| Formula | Space group | Case | Theory | Remark | Result |
|---|---|---|---|---|---|
| BaBi3 | Pm-3m | Sb substituting for Bi, 1 in 24 | rev-vdW-DF2 | doubtful | density of states within about 0.4 eV of the Fermi level 0.580 states/eV per atom |
| cubic CdCl₃Cs | #221 | neutral missing Cs atom, supercell size: 40 atoms | optB88-vdW | doubtful: the moment doesn't fit the electron count, so bands are partly filled on this k-mesh | net spin moment of the cell 0.803 μB; largest spin moment on one atom 0.032 μB |
| Fe5Co7 | P3m1 | - | HISS | - | largest spin moment on one atom 3.135 μB |
| Sr₂NbO₄ (strontium niobium oxide) | #139 | - | r²SCAN | - | density of states within about 0.2 eV of the Fermi level 0.411 states/eV per atom |
| intermetallic FeIr₃ | #221 | Au dopant on a Fe site, sublattice concentration 1/8 | GGA-PBEsol | doubtful | density of states within about 0.4 eV of the Fermi level 1.121 states/eV per atom; spin polarisation near the Fermi level 7.94 %; net spin moment of the cell 6.615 μB; largest spin moment on one atom 2.475 μB |
| WTiMo2Te8 | P-6m2 | P substituting for Te (site 1 of 4), 1 in 24 | HISS | - | density of states within about 0.4 eV of the Fermi level 0.138 states/eV per atom |
| ScRh2NiB | P4/mmm | Mn substituting for Rh, 1 in 12 | GGA-PBEsol | - | substitution energy 1.55 eV |
| AlN (aluminum nitride) | #160 | neutral missing Al atom (site 1 of 5), supercell size: 70 atoms | MS1 | - | net spin moment of the cell 2.998 μB; largest spin moment on one atom 0.464 μB |
| BrHNa₂O(010) | #11 | 3.7-Å-thick slab | HISS+SOC | - | calculated band gap 5.66 eV |
| intermetallic Au₅Ag | #187 | Pt dopant on an Ag site, sublattice concentration 1/4 | r²SCAN | - | lattice constant a 2.866 Å; lattice constant c 14.74 Å; mean distance from the doped site to its 12 nearest neighbours 2.882 Å; change in volume per atom -0.485 % |
| La₆In₂N (lanthanum indium nitride) | #225 | (111) surface, 5.8-Å-thick slab | LDA | - | work function 3.14 eV |
| intermetallic V₂CoOs | #123 | - | OFR2 | - | net magnetic moment 0.64 μB per atom |
| LiCd₂GaSe₄ (lithium cadmium gallium selenide) | #121 | - | r²SCAN | - | shear modulus (Hill average) 16.96 GPa; Young's modulus (Hill average) 45.15 GPa; elastic constant C11 58.71 GPa; elastic constant C12 34.58 GPa; elastic constant C13 39.20 GPa; elastic constant C33 57.83 GPa |
| Zr3B4 | Immm | - | SevenNet-0 (machine-learned potential) | without LO-TO splitting | highest zone-center phonon frequency 613 cm⁻¹ |
| intermetallic Mg₂HfGa₅ | #2 | - | HISS | doubtful | density of states within about 0.4 eV of the Fermi level 0.292 states/eV per atom |
| intermetallic CoPt₂Ni₂ | #160 | neutral O interstitial, 35-atom cell, μ_i = μ_i(pure element) | SOGGA | doubtful: it includes the strain energy of another functional's geometry | formation energy 3.14 eV |